{"formula": "WSSe", "case": "sheet, -1% biaxial strain in its plane", "xc": "SevenNet-0 (machine-learned potential)", "strain energy Es [meV per atom]": 2.915, "mean in-plane 2D stress (positive = tensile) [N/m]": -1.567}
{"formula": "GaAl₂P₃ (gallium aluminum phosphide)", "sg": "I-4m2", "case": "+1% (100) biaxial strain", "xc": "MACE-MPA-0 (machine-learned potential)", "strain energy Es [meV per atom]": 2.276, "mean in-plane stress σ∥ (positive = tensile) [GPa]": 1.747}
{"formula": "intermetallic MnCoNi₆", "sg": "Pmm2", "case": "under uniaxial strain of -1% in the [010] direction", "xc": "MEAM (force field)", "strain energy Es [meV per atom]": 0.847, "uniaxial normal stress (compression negative) [GPa]": -2.469}
{"formula": "W₂MoO₉ (tungsten molybdenum oxide)", "sg": "Cmmm", "case": "under +2.25% shear between [001] and [100]", "xc": "PET-MAD-S 1.6 (machine-learned potential)", "strain energy Es [meV per atom]": 1.432, "shear stress component [GPa]": 1.349}
{"formula": "O8 Si1 Sn3", "sg": "Cmmm", "case": "+2% (100) biaxial strain", "xc": "DFT (PBE)", "remark": "doubtful", "strain energy Es [meV per atom]": 12.68}
{"formula": "TiSnS₄ (titanium tin sulfide)", "sg": "Cm", "case": "-1% (100) biaxial strain", "xc": "r2SCAN+D3(BJ)", "strain energy Es [meV per atom]": 2.415, "mean in-plane stress σ∥ (positive = tensile) [GPa]": -1.699}
{"formula": "H1 Se1 Y1", "sg": "P-6m2", "case": "under uniaxial strain of +1.2% in the [11-20] direction", "xc": "DFT (PBEsol)", "strain energy Es [meV per atom]": 0.995, "uniaxial normal stress (compression negative) [GPa]": 1.930}
{"formula": "Bi2Se", "sg": "P-3m1", "case": "+1% biaxial strain in the (0001) plane", "xc": "r2SCAN+D3(BJ)", "remark": "doubtful", "strain energy Es [meV per atom]": 1.489}
{"formula": "intermetallic Ru₃Ir", "sg": "Pmm2", "case": "+1.5% (001) biaxial strain", "xc": "PET-OMat-S (machine-learned potential)", "strain energy Es [meV per atom]": 12.32, "mean in-plane stress σ∥ (positive = tensile) [GPa]": 9.129}
{"formula": "bismuth trichloride", "case": "isolated sheet, εyy = +1.6%, other strain components zero, y in-plane and ⊥ shortest lattice vector", "xc": "PET-MAD-S 1.6+D3(BJ) (machine-learned potential)", "strain energy Es [meV per atom]": 0.475, "uniaxial stress (tension positive) [N/m]": 0.189}
{"formula": "Hf₂ZrNbO₈ (hafnium zirconium niobium oxide)", "sg": "Amm2", "case": "under uniaxial strain of +1.5% in the [100] direction", "xc": "DFT (PBEsol)", "strain energy Es [meV per atom]": 1.808, "uniaxial normal stress (compression negative) [GPa]": 3.774}
{"formula": "Rb4 S4 Se1", "sg": "P-43m", "case": "under +3% shear between [110] and [001]", "xc": "MACE-MPA-0 (machine-learned potential)", "strain energy Es [meV per atom]": 0.547, "shear stress component [GPa]": 0.160}
{"formula": "PtCu5Sn6", "sg": "C2/m", "case": "+1% biaxial strain in the (001) plane", "xc": "MACE-MPA-0 (machine-learned potential)", "strain energy Es [meV per atom]": 1.349, "mean in-plane stress σ∥ (positive = tensile) [GPa]": 1.084}
{"formula": "Bi1 Ge1 In1 Te4", "case": "isolated sheet, ε_biax = +1% in plane", "xc": "DFT (PBE)", "strain energy Es [meV per atom]": 1.263, "mean in-plane 2D stress (positive = tensile) [N/m]": 0.933}
{"formula": "O9 Te2 V2", "sg": "Fdd2", "case": "-1% (001) biaxial strain", "xc": "DFT (PBE)", "strain energy Es [meV per atom]": 0.700, "mean in-plane stress σ∥ (positive = tensile) [GPa]": -0.544}
{"formula": "2H-WSe2", "sg": "P63/mmc", "case": "-1.2% biaxial strain in the (0001) plane", "xc": "PBE+D3(BJ)", "strain energy Es [meV per atom]": 4.378, "mean in-plane stress σ∥ (positive = tensile) [GPa]": -2.935}
{"formula": "CdZnS₂ (cadmium zinc sulfide)", "sg": "Ima2", "case": "-3% (100) biaxial strain", "xc": "Stillinger-Weber (force field)", "strain energy Es [meV per atom]": 18.75, "mean in-plane stress σ∥ (positive = tensile) [GPa]": -4.779}
{"formula": "LaYNb₂O₈ (lanthanum yttrium niobium oxide)", "sg": "C2", "case": "under +4.5% shear between [100] and [010]", "xc": "MACE-MPA-0 (machine-learned potential)", "strain energy Es [meV per atom]": 3.057, "shear stress component [GPa]": 1.584}
{"formula": "Mo₃InTe₃ (molybdenum indium telluride)", "sg": "P6₃/m", "case": "+0.5% (11-20) biaxial strain", "xc": "PET-OMat-S (machine-learned potential)", "strain energy Es [meV per atom]": 0.469, "mean in-plane stress σ∥ (positive = tensile) [GPa]": 0.526}
{"formula": "MgNb3", "sg": "Pm-3n", "case": "+2% biaxial strain in the (001) plane", "xc": "PET-OMat-S (machine-learned potential)", "strain energy Es [meV per atom]": 4.603, "mean in-plane stress σ∥ (positive = tensile) [GPa]": 2.137}
{"formula": "trigonal tellurium", "sg": "P3₁21", "case": "under +4.5% shear between [1-100] and [0001]", "xc": "PBE+D3", "strain energy Es [meV per atom]": 9.383, "shear stress component [GPa]": 2.081}
{"formula": "Hf₂Zr₃N₅ (hafnium zirconium nitride)", "sg": "C2/m", "case": "under +4.5% shear between [001] and [010]", "xc": "PET-OMat-S (machine-learned potential)", "strain energy Es [meV per atom]": 12.28, "shear stress component [GPa]": 7.423}
{"formula": "PtSe2", "case": "sheet, +3% biaxial strain in its plane", "xc": "DFT (PBEsol)", "strain energy Es [meV per atom]": 19.37, "mean in-plane 2D stress (positive = tensile) [N/m]": 2.616}
{"formula": "PbSnO2", "sg": "R3m", "case": "+1.5% biaxial strain in the (0001) plane", "xc": "DFT (PBE)", "strain energy Es [meV per atom]": 2.134, "mean in-plane stress σ∥ (positive = tensile) [GPa]": 1.204}